First-principles data

[r²SCAN+rVV10] Sr2CaAsCl3 (P4/mmm): splitting of the top two valence bands = 0.00 eV
[r²SCAN+rVV10] NbO(N2H6)F5·H2O (Pnma, no. 62): splitting of the top two valence bands = 0.00 eV